First-principles data

According to HSE06-D3(BJ)//r2SCAN+rVV10, the reaction O-H* + HfCl4 → O-HfCl3* + HCl at a full inhibitor layer of 2,2,6,6-tetramethyl-3,5-heptanedione (enol) (bound by Hthd + OH* → C11H19O2* + H2O; 1.7 per nm²), less one molecule per cell, on amorphous HfO₂ with 6.7 OH per 100 Å² of surface (1.19 nm² supercell) (remark: not checked against measurements; an unconfirmed saddle; one patch of a glass that a learned potential made) has an apparent activation energy relative to the separated reactants of -2.17 eV, an activation barrier relative to the adsorbed state of 0.84 eV and a TS energy on the inhibited surface relative to that on the uninhibited surface, each at its best site of -0.41 eV.
At the CCSD(T)//ωB97X-D3(BJ) level, the gas-phase dissociation GeMe3(NH2) → GeMe3 + NH2 (remark: not checked against measurements) shows a bond cleavage energy at 0 K of 3.85 eV.
According to PBE0-D3(BJ)/SMD//B3LYP-D4 with no outer waters, the aqueous conversion of [CoF2(OH)(H2O)3] (octahedral, singlet) to [CoF2(OH)(H2O)2] (trigonal bipyramidal, quintet) (balanced by liquid water) (remark: not checked against measurements; a closed shell was kept, though an open one is lower) has a ΔG°(25 °C) of -50.7 kJ/mol.
According to binary-encounter-Bethe (BEB) theory on Hartree-Fock orbitals with an ωB97M-V threshold, gaseous InCl2(OSiMe3) (name: dichloro(trimethylsiloxo)indium) (remark: not checked against measurements) has a total electron ionization cross section at 12 eV of 0.442 Å², a total electron ionization cross section at 15 eV of 2.20 Å², a total electron ionization cross section at 20 eV of 7.39 Å², a total electron ionization cross section at 30 eV of 14.5 Å², a total electron ionization cross section at 50 eV of 20.7 Å² and a total electron ionization cross section at 70 eV of 22.2 Å².
According to optB88-vdW//rev-vdW-DF2, the formation of CO* and OH* from COOH* on the Mo/N-terminated (001) facet of β-phase Mo₂N (remark: not checked against measurements) has a reaction energy E_rxn, non-interacting separate adsorbates of -0.65 eV.
According to DD-RSH-CAM, the Ti_Ce defect in fluorite ceric oxide has a distance between Ti and its nearest neighbor O in the 0 charge state of 1.87 angstrom and a distance of the Ti atom from the lattice site, charge 0 of 0.00 angstrom.
According to rev-vdW-DF2//r2SCAN+rVV10, the reaction RuO4 → RuO3* + O* on Ru(0001), with a quarter layer of O in hcp hollows (2×2) (1.01 nm² cell) (remark: r2SCAN+rVV10 missed its lab check on barriers; a lower, reacted state exists; its electronic state is in doubt) has an activation barrier relative to the adsorbed state of 0.30 eV.
According to r2SCAN, the jump of one host Si atom into a neighboring Si vacancy in NiSi2 in Fm-3m (2.69 Å jump with fractional vector 0, 0, 0.5) (remark: not checked against measurements; the real crystal may never be dilute in its defects) has a migration energy E_m of 1.36 eV.
According to r2SCAN+rVV10 on rescaled rev-vdW-DF2 geometries, C in place of one Ru atom 4.2 Å below the Ru/Si-terminated CsCl-type RuSi(110) surface (C relaxes off the site) (remark: the same calculation in rev-vdW-DF2 missed its lab check on pure metals) has a substitution energy E_subst with CH₄ gas minus 2 H₂ as the C source and solid Ru as the Ru sink of 5.53 eV.
At the HSE06 on r2SCAN geometries level, an O atom (bonded to 2 Ga and 2 Zn; to 2 Ga and 1 Zn without the defect; 2.96 Å from the defect) at an O vacancy (charge 0; the missing O was bonded to 2 Ga and 1 Zn; nearest metals Ga at 1.4 Å, Zn at 1.8 Å, Ga at 2.1 Å, Ga at 3.3 Å and Zn at 3.3 Å) in a-GaZnO (Ga:Zn = 1:1) (remark: such values missed their lab check; a learned potential made the glass) shows a ¹⁷O quadrupolar coupling constant C_Q of -3.72 MHz.
At the r2SCAN level, the W_Al-O_i pair in aluminium (Al) in Fm3̄m (4.31 Å pair in a 108-site cell, 1 host atom common to both first shells, O–Al coordination number 4) shows a change in relaxation volume upon pair formation of 0.3 Å³, a largest displacement among the host lattice atoms of 0.17 angstrom, a QTAIM atomic charge q(W) of -4.00 e, a minimum W-Al distance of 2.69 angstrom, an off-center displacement of W of 0.01 angstrom and a QTAIM atomic charge q(O) of -1.86 e.
At the B2GP-PLYP-D3(BJ)//ωB97X-D3(BJ) level, gaseous Nb(OMe)2⁻ (triplet, anion of: dimethoxoniobium) (remark: the singlet is spin-contaminated, so the true gap is probably about twice this; spin-contaminated) shows a ΔE(triplet → singlet) excluding zero-point energy of 0.20 eV.
According to HSE06 on r2SCAN geometries, an O atom (bonded to 1 In and 2 Zn at 1.85 to 2.12 Å) in low-density amorphous InGaZnO₄ (5.24 g/cm³) (quenched sample no. 1, free of defects) (remark: such values missed their lab check; a learned potential made the glass) has a ¹⁷O quadrupolar coupling constant C_Q of 4.76 MHz.
At the RPBE level, a pseudomorphic Pd film on Re(0001) (remark: the same calculation in r2SCAN+rVV10 missed its lab check on wetting; this method wrongly makes the bulk metal magnetic) shows a per-atom energy of deposited monolayer 1 relative to the unstrained bulk metal (negative if the film wets the substrate) of -0.60 eV, a ΔE_f (ML 2) per atom vs. unstrained bulk metal of -0.12 eV, a ΔE_f (ML 3) per atom vs. unstrained bulk metal of 0.10 eV and a Δγ for the first monolayer, bulk-metal reference of -1.44 J/m^2.
According to PBEsol ΔSCF on r2SCAN+rVV10 geometries, a C atom (bonded to 3 H and C) of intact adsorbed EtSH on bare InP(110) (coverage 0.68 per nm²) (remark: not checked against measurements) has a C 1s XPS chemical shift from C bound to 3 H and one C in gas-phase CH3CH2SH of -0.69 eV.
According to HSE06, an O vacancy near the interface of SiO2 on Si0.5Ge0.5(001) strained to Si (0.1 Å into the Si0.5Ge0.5 from interface 2, at a site bonded to 2 Si) (remark: one site in one model) has a total spin magnetization in charge state 0 of 0.00 μB and a closest Si–Si distance across the vacancy at charge 0 of 2.72 angstrom.
At the r2SCAN-D4//PBE0-D3(BJ) level, the gas-phase reaction TiHBr3 → TiBr2 + HBr (remark: not checked against measurements; the saddle lies below the separated products; the functionals disagree widely; the program warned about an electronic state; the products need a change of spin) shows a Δ‡H at 298 K (one step) of 235.8 kJ/mol.
According to r2SCAN, O vacancy with added S near the amorphous HfO₂/amorphous In₃GaZn₂O₈ interface (in the amorphous In₃GaZn₂O₈, 0.5 Å away from interface 1) (remark: one site in one model; not checked against measurements) has a S binding energy at fixed charge state q = +1 (free-atom reference, positive = bound) of 3.03 eV, a S binding energy at fixed charge state q = 0 (free-atom reference, positive = bound) of 3.61 eV and a binding energy of S relative to a free S atom (positive if bound), Fermi level at the CBM of amorphous In₃GaZn₂O₈ of 3.61 eV.
At the PBEsol level, oxygen-deficient Al-doped rutile TiO₂ (2 Ti-site Al and 1 O vacancy in 16 f.u.) (film orientation: (101), biaxial strain: +1%, space group: P1, configuration: lowest in energy found) (remark: not checked against measurements; the rutile cell can't hold a distortion that may lower it; for one orientation of the dopants) shows an E(strained) − E(stress-free) of 5.9 meV per formula unit and a ⟨σ_∥⟩ (tension positive) of 3.0 GPa.
According to transition-state theory with Eckart tunneling on ωB97M-V//ωB97X-D3(BJ), the gas-phase protolysis Rh(EtCp)(CO)2 + HI → RhI(CO)2 + EtCpH (EtCpH: 1-ethylcyclopentadiene) (remark: this method missed its lab check on rates) has a log₁₀[k_∞(100 °C)/(cm³ molec⁻¹ s⁻¹)] of -24.8, a log₁₀[k_∞(200 °C)/(cm³ molec⁻¹ s⁻¹)] of -22.5, a log₁₀[k_∞(300 °C)/(cm³ molec⁻¹ s⁻¹)] of -21.0 and a log₁₀[k_∞(400 °C)/(cm³ molec⁻¹ s⁻¹)] of -19.9.
According to HSE06, a Si dangling bond back-bonded to three C atoms near the interface of SiO₂ on the polar faces of 4H-SiC (model 3) (0.6 Å into the 4H-SiC from interface 1, the Si face, (0001), of 4H-SiC against SiO2, total charge +1, reaction: Si-H → bare Si + H in a nearby bond) (remark: one path at one site in one model; the bonds that change differ from those named; this method missed its lab check) has a reverse reaction barrier of 0.98 eV.
At the r2SCAN level, monoclinic ZrO₂, space group P21/c, doped with scandium (6.25% of cation sites) and containing 1.56% compensating oxygen vacancies (Zr₃₀Sc₂O₆₃ SQS supercell, one configuration, matched to the polar phase's (001) plane at +1% biaxial strain, own lowest-energy orientation) (remark: not checked against measurements) shows an energy relative to the polar orthorhombic Pca2_1 film of -46.1 meV per formula unit.
According to HSE06 on r2SCAN geometries, Ge-site B impurity at the 90-degree Shockley partial dislocation in germanium (Ge) in Fd3̄m (Burgers vector 1/6⟨112⟩, line along ⟨110⟩, glide plane (111), core structure: glide set, with the double-period reconstruction, one defect per 16.1 Å of line) (remark: not checked against measurements; an electronic state is unsure) has an equilibrium charge state q at the dislocation core for E_F = E_VBM + E_g/2 of -1 e and an equilibrium charge state q in the bulk for E_F = E_VBM + E_g/2 of -1 e.
At the harmonic transition-state theory on r2SCAN+rVV10//rev-vdW-DF2 level, the loss of one Br atom from adsorbed CH₃Br to the Mo(110) surface, leaving CH₃* and Br* (remark: the same calculation in rev-vdW-DF2 missed its lab check on barriers) shows a log10 k_fwd (s⁻¹) at 200 °C of 9.4, a log10 k_fwd (s⁻¹) at 300 °C of 10.0, a log10 k_fwd (s⁻¹) at 400 °C of 10.5, a lg(k_rev/s⁻¹) at 300 °C, site-normalised, unit coverages of -12.8 and a log10 of the reactive sticking probability at 300 °C of 0.0.